Computed values

[ωB97M-V without VV10//ωB97X-D3(BJ)] gaseous GaBr3(OMe2), name: tribromo(dimethyl ether)gallium (remark: not checked against measurements): mean static electronic polarizability = 18.3 Å³
[ωB97M-V//ωB97X-D3(BJ)] gaseous MoS2, name: molybdenum disulfide (remark: spin-contaminated): change in the cation's energy on relaxing from the neutral's geometry = -0.14 eV